NaNbSe3 [R-3]
functional: SevenNet-0+D3(BJ) (machine-learned potential)
volume: 25.2 Å³ per atom

Ti4N3O [Cmmm], fixed Zr4N3O cell
functional: HSE03+SOC
calculated band gap: 0.00 eV

Cd3HgZn2Te6 [Cm]
functional: DFT (r2SCAN)
remark: without LO-TO splitting
highest zone-center phonon: 176 cm⁻¹

LaYMo2N6 [Pm], +2.4% uniaxial deformation along [001], cell otherwise fixed
functional: DFT (r2SCAN)
static dielectric constant: 26.9

MgNiZn [Imma]
functional: DFT (PBEsol)
density of states within about 0.2 eV of the Fermi level: 0.432 states/eV per atom
shear modulus (Hill average): 55.20 GPa
Young's modulus (Hill average): 141.4 GPa
Drude plasma energy (mean over directions): 5.348 eV
resistivity times mean free path, ρλ (mean over directions): 11.04 10⁻¹⁶ Ω m²
Poisson's ratio (Hill average): 0.281

In2MnHgF6 [Fm-3m]
functional: MACE-MPA-0 (machine-learned potential)
volume: 17.9 Å³ per atom

CsRbH2I4 [I422]
functional: DFT (PBEsol)
volume: 38.8 Å³ per atom

Sr2CaAl [P4mm]
functional: PBEsol+D3(BJ)
calculated band gap: 0.00 eV

SrMg2Hf2O7 [I4/mmm]
functional: DFT (PBEsol)
lowest optical phonon at the zone centre (negative if imaginary): 14.92 cm⁻¹
mean electronic relative permittivity: 4.149
long-wavelength refractive index (mean over directions): 2.037
birefringence (extraordinary less ordinary index): -0.051

rhombohedral perovskite LaCuO3
functional: AM05
density of states within about 0.2 eV of the Fermi level: 0.274 states/eV per atom

LaCu2Al3 [P6/mmm]
functional: DFT (r2SCAN)
formation energy: -0.49 eV per atom

SrAsPN4 [Cc], fixed CaAsPN4 cell
functional: DFT (r2SCAN)
lowest optical phonon at the zone centre (negative if imaginary): 118.0 cm⁻¹
mean electronic relative permittivity: 4.507
long-wavelength refractive index (mean over directions): 2.123

HfZrTiS6 [Cm], +1.2% strain applied along the [010] axis
functional: r2SCAN+D3(BJ)
energy relative to the unstrained cell: 1.333 meV/atom
uniaxial stress, positive in tension: 1.651 GPa

TaNi6Zn [P-6m2]
functional: DFT (r2SCAN)
formation energy: -0.19 eV per atom

LiAgO2 [C2/c]
functional: hybrid DFT (HSE06)
density: 5.111 g/cm³
mean distance to the nearest neighbour: 1.960 Å
lattice constant a: 5.524 Å
lattice constant b: 6.217 Å
lattice constant c: 5.728 Å
β of the conventional cell: 104.1 °

Lu2HfN3 [P-3m1]
functional: optB88-vdW
density of states within about 0.4 eV of the Fermi level: 0.174 states/eV per atom